Computed values

Within r2SCAN+rVV10, Rb2SrInSb2 [Ibam] is found to have an intensity reflection coefficient at 450 nm of 31 %, an intensity reflection coefficient at 550 nm of 29 %, an intensity reflection coefficient at 633 nm of 35 % and an intensity reflection coefficient at 650 nm of 34 %.
Within r2SCAN+rVV10, C6H4Br2O2S [Cc] is found to have an E_f of -0.11 eV per atom.
Within r2SCAN, YCu [Cmcm] is found to have an Im ε_inter at ħω = 0.5 eV of 70, an Im ε_inter at ħω = 0.75 eV of 54, an Im ε_inter at ħω = 1 eV of 36, an Im ε_inter at ħω = 1.25 eV of 30, an Im ε_inter at ħω = 1.5 eV of 25 and an Im ε_inter at ħω = 2 eV of 12.
Ni3Pt4Zn [I4/mmm] was studied in r2SCAN, where its Im ε_inter at ħω = 0.5 eV equals 112, its Im ε_inter at ħω = 0.75 eV equals 72, its Im ε_inter at ħω = 1 eV equals 50, its Im ε_inter at ħω = 1.25 eV equals 35, its Im ε_inter at ħω = 1.5 eV equals 28 and its Im ε_inter at ħω = 2 eV equals 22.
RbLi2PuI6 [R3] was studied in r2SCAN+rVV10 shifted to the HSE06 gap, where its static index of refraction (electronic only) equals 1.89, its high-frequency dielectric constant equals 3.57, its real part of the complex refractive index at 589 nm equals 1.94, its long-wavelength Δn equals 0.009, its refractive-index anisotropy at 589 nm equals 0.009 and its Vd equals 23.
CaScCu2 [P4/mmm] was studied in r2SCAN, where its real part ε1 of the complex permittivity for 633 nm light equals -4.2 and its imaginary part of the dielectric constant at a wavelength of 633 nm equals 11.
V6FeRu [Cmmm] was studied in r2SCAN, where its product of resistivity and electron mean free path along the least favourable axis equals 11.8 ×10⁻¹⁶ Ω m² and its current spin polarisation P equals -24 %.
Co2ZnGa [P4/mmm] was studied in r2SCAN, where its mean Bader effective charge QB of Co equals -0.21 e, its mean Bader effective charge QB of Zn equals 0.16 e and its mean Bader effective charge QB of Ga equals 0.26 e.
Ta2Cr3Si [P6_3/mmc] was studied in r2SCAN, where its absolute value of eQV_zz/h at the chromium nucleus equals 18.6 MHz, its frequency of the uppermost Cr NQR line equals 10.1 MHz, its Vzz(Si) equals -3.78 ×10²¹ V/m² and its EFG asymmetry (Si) equals 0.00.
Within r2SCAN+rVV10, C3H4Cl2N4O4 [Cc] is found to have an average atomic basin volume of carbon from Bader analysis of 6.8 Å3, an average atomic basin volume of hydrogen from Bader analysis of 5.3 Å3, an average atomic basin volume of oxygen from Bader analysis of 15.4 Å3, an average atomic basin volume of nitrogen from Bader analysis of 9.6 Å3 and an average atomic basin volume of chlorine from Bader analysis of 27.1 Å3.
KAg2YF6 [R3] was studied in r2SCAN, where its mean atomic volume equals 17.3 Å^3/atom.
Sr3Pt2Ga9 [Immm] was studied in r2SCAN, where its Im ε_inter at ħω = 3 eV equals 13 and its Im ε_inter at ħω = 5 eV equals 6.0.
TiIrSn [Pnma] was studied in r2SCAN, where its real part ε1 of the complex permittivity for 633 nm light equals 10 and its imaginary part of the dielectric constant at a wavelength of 633 nm equals 26.
Rh3Zn2Si [Cmmm] was studied in r2SCAN, where its single-crystal elastic constant C11 equals 350 GPa, its single-crystal elastic constant C12 equals 149 GPa, its single-crystal elastic constant C13 equals 159 GPa, its single-crystal elastic constant C22 equals 354 GPa, its single-crystal elastic constant C23 equals 156 GPa and its single-crystal elastic constant C33 equals 307 GPa.
Y2ZnSi3 [Imm2] was studied in r2SCAN, where its interband ε2 averaged over 800–2500 nm equals 39.
Ca2LaGe4 [Immm] was studied in r2SCAN, where its Vzz(Ca) equals -0.49 ×10²¹ V/m², its EFG asymmetry (Ca) equals 0.76, its absolute value of eQV_zz/h at the calcium nucleus equals 0.482 MHz, its frequency of the uppermost Ca NQR line equals 0.097 MHz, its Vzz(La) equals -6.80 ×10²¹ V/m² and its EFG asymmetry (La) equals 0.14.
Within GW (G₀W₀@r2SCAN), SrSiO3 [Pm-3m] is found to have a calculated band gap of 5.88 eV.
Within r2SCAN+rVV10, La2SeS [Pmmn] is found to have an absorption cross section per unit volume of a small sphere in water from 400 to 700 nm of 41 μm²/μm³ and an absorption cross section per unit volume of a small sphere in water from 700 to 1350 nm of 14 μm²/μm³.
Within r2SCAN, MnRhPtZn [F-43m] is found to have an electron occupation of the 3d subshell per zinc atom of 10 and an occupied Zn 3d band center relative to the Fermi level of -7.09 eV.
Within r2SCAN+rVV10, Cs2NpBr4Cl2 [C2/m] is found to have a calculated band gap of 1.74 eV.
Zr5VAu2 [P-4m2] was studied in r2SCAN, where its bulk modulus B equals 126 GPa.
Within r2SCAN, RhPt3Al [Cmcm] is found to have an unscreened free-carrier plasma energy ħω_p of 4.05 eV, a lowest bare plasma energy over all polarisations of 2.28 eV, a negative of the ratio of the real to the imaginary part of the permittivity at 633 nm of 0.27, a solar absorptance at zero transmittance of 33 %, a daylight transmission at 10 nm thickness of 15 % and a width of the photon-energy range with hyperbolic dispersion of 0.00 eV.
Within r2SCAN, Ag2AuZn2 [C2/m] is found to have an Im ε_inter at ħω = 3 eV of 8.4 and an Im ε_inter at ħω = 5 eV of 3.7.
Within r2SCAN, MnFe3 [I4/mmm] (remark: metallic, and in good metals electrons carry most of the heat) is found to have a K/G of 2.08, a longitudinal sound velocity of 5.69 km/s, a shear wave velocity of 3.08 km/s, a Debye-averaged speed of sound of 3.43 km/s, a Debye temperature of 439 K and a minimum lattice thermal conductivity κ_min of 1.2 W/mK.
Within r2SCAN, Ba2Au4Sn3Bi [P-4m2] is found to have an electron occupation of the 5p subshell per tin atom of 3.2, an occupied Sn 5p band center relative to the Fermi level of -2.74 eV, an electron occupation of the 6s subshell per bismuth atom of 1.9, an occupied Bi 6s band center relative to the Fermi level of -11.03 eV, an electron occupation of the 6p subshell per bismuth atom of 3.6 and an occupied Bi 6p band center relative to the Fermi level of -3.09 eV.
Within r2SCAN, Ta2Co2Au [P4/mbm] is found to have a modulus of rigidity of 102 GPa, an E-modulus of 265 GPa, a Poisson's ratio of 0.29, a mass per unit volume of 15.4 g/cm³, a hydrostatic bulk modulus of 213 GPa and a universal anisotropic index of 0.08.
Within r2SCAN+rVV10 shifted to the HSE06 gap, K5CuAs2 [P6_3/mmc] is found to have a calculated absorption onset energy minus bandgap of 0.65 eV, a direct absorption onset at α = 10 μm⁻¹ of 2.19 eV, a direct absorption coefficient at 589 nm of 7.9 per μm and a maximum theoretical PV efficiency for a 0.5-micrometer-thick absorber (direct absorption only) of 18.4 %.
Within r2SCAN, CaSc5Ag6 [Immm] is found to have an Im ε_inter at ħω = 0.5 eV of 61, an Im ε_inter at ħω = 0.75 eV of 20, an Im ε_inter at ħω = 1 eV of 11, an Im ε_inter at ħω = 1.25 eV of 6.9, an Im ε_inter at ħω = 1.5 eV of 7.0 and an Im ε_inter at ħω = 2 eV of 6.9.
Within r2SCAN+rVV10 shifted to the HSE06 gap, vacancy-ordered double perovskite Rb2SnBr6 [Fm-3m] is found to have a static index of refraction (electronic only) of 1.88, a high-frequency dielectric constant of 3.55, a real part of the complex refractive index at 589 nm of 1.96, a direct absorption onset at α = 1 μm⁻¹ of 2.76 eV, a calculated absorption onset energy minus bandgap of 0.53 eV and a direct absorption onset at α = 10 μm⁻¹ of 3.67 eV.
Mn2Co5SiB2 [P4/mbm] was studied in r2SCAN, where its E_f equals -0.35 eV per atom.
CaGaSn [P3m1] was studied in r2SCAN, where its intensity reflection coefficient at 450 nm equals 46 %, its intensity reflection coefficient at 550 nm equals 45 %, its intensity reflection coefficient at 633 nm equals 51 % and its intensity reflection coefficient at 650 nm equals 52 %.
Within r2SCAN, Ag4Au3Sn2 [C2/m] is found to have a mean Bader effective charge QB of Ag of 0.10 e, a mean Bader effective charge QB of Au of -0.49 e and a mean Bader effective charge QB of Sn of 0.54 e.